Simulation summary

crystal & method & Ru-C distance in the transition state (breaking bond) [Å] & magnitude of the transition state's imaginary frequency (rigid slab) [cm-1] & net Bader charge on the adsorbate in the transition state [e] & zero-point correction to the forward barrier [eV] \\
\hline
Ru(cyclo-CCHCHCHCH)(C2H5)(CO)2* → Ru(C2H5)(CO)2* + cyclo-CCHCHCHCH* on Ru(0001) & rev-vdW-DF2 & 2.92 & 88 & -1.27 & -0.05 \\